Computed values

crystal & symmetry & functional & plasma frequency [eV] & r.m.s. Fermi speed [×10⁵ m/s] & ρ·λ [×10⁻¹⁶ Ω m²] & lowest Drude plasma frequency [eV] & ωp,max [eV] & electrical resistivity times electron mean free path (ρ·λ) for transport along the best axis [×10⁻¹⁶ Ω m²] \\
\hline
MnRhTiO6 & P-31c & r²SCAN+U & 0.95 & 1.59 & 89.1 & 0.92 & 0.97 & 84.3 \\